Computed values

Nb<sub>3</sub>SnC (space group #63), (130)-oriented surface / r2SCAN / electron work function 4.24 eV
PbCu<sub>2</sub>SiS<sub>4</sub> (space group #154) / r2SCAN+rVV10 / ρ 5.16 g/cc / decomposition energy (negative if stable) 13 meV atom⁻¹ / cohesive energy E<sub>c</sub> 4.13 eV/atom; vs observed: PbCu2SiS4 (α, trigonal): density 5.0664 g/cm³ (calculated from X-ray cell)
CaVSiO<sub>5</sub> (space group #14) / r2SCANh / calculated E<sub>g</sub> (direct) 2.03 eV / ρ 3.68 g/cc / decomposition energy (negative if stable) -7 meV atom⁻¹
Ag<sub>26</sub>HgF<sub>27</sub> (space group #225) / r2SCAN / V/N 14.9 Å³ per atom
AgH<sub>7</sub>C<sub>5</sub>O<sub>2</sub> (space group #14) / HSE06 / calculated bandgap 3.91 eV
xenotime-type scandium arsenate / DD-r2SCANH with spin-orbit coupling / bandgap difference (lowest direct − fundamental, DD-r2SCANH) 0.00 eV
norbergite-type Fe<sub>3</sub>BO<sub>6</sub> / r2SCAN+U, for its lowest face / surface energy γ 1.27 J/m2 / surface IP 6.93 eV
Mg3Pd4Si (space group P4/mmm) / r2SCAN+rVV10 / heat of formation -0.62 eV/atom
Ba2AlGe2 (space group C2/m), (001) surface / r2SCAN / surface formation energy 0.33 J/m2
Fe3CoNi6 (space group P21/m) / r2SCAN / V/N 10.9 Å³ per atom
Ni<sub>2</sub>CrO<sub>2</sub>(BO<sub>3</sub>) (space group #55) / r2SCAN+U / heat of formation -2.01 eV/atom
Dy<sub>5</sub>SiS<sub>5</sub> (space group #8), (10-1)-oriented surface / r2SCAN / r2SCAN-calculated energy of nondissociative adsorption of NH<sub>3</sub> -1.06 eV
BaIrAgH6 (space group F-43m) / PBEsol / V/N 11.6 Å³ per atom
CsZnF<sub>4</sub> (space group #123) / HSE06 / calculated bandgap 0.00 eV
fluorite-type copper dialuminide / the RPA on a set of vacancies (on r2SCAN's orbitals, as a correction to PBEsol) / RPA-corrected mean E<sub>vac</sub> for a set of vacancies 1.74 eV
NbTe<sub>5</sub> (space group #63) / r2SCAN+D4 / heat of formation -0.26 eV/atom